{"compound": "alpha-Ga2O3", "space_group": "R-3c", "measured": "band gap 5.1 eV (α, corundum)", "method": "HSEsol", "calculated largest gap near EF [eV]": 4.549, "calculated E_LUMO − E_HOMO [eV]": 4.549}